First-principles data

crystal; case; functional; remark; DOS at the Fermi level in cation layer 1 [per eV per cation]; DOS at the Fermi level in cation layer 2 [per eV per cation]; DOS at the Fermi level in cation layer 3 [per eV per cation]; DOS at the Fermi level in cation layer 4 [per eV per cation]; DOS at the Fermi level in cation layer 5 [per eV per cation]; DOS at the Fermi level in cation layer 6 [per eV per cation]
a shorted capacitor of polar (Pca21) Hf0.5Zr0.5O2 (001) between HfN(110) electrodes; 8 cation planes thick, ordered alloy, rock-salt HfN strained to fit the film, abrupt single-domain model, polarization counted from cubic fluorite, planes counted from the interface that the polarization points away from; r2SCAN+rVV10; "not checked against measurements; the electrode is strained by up to 5.1%"; 0.13; 0.0064; 0.00083; 0.00048; 0.0032; 0.029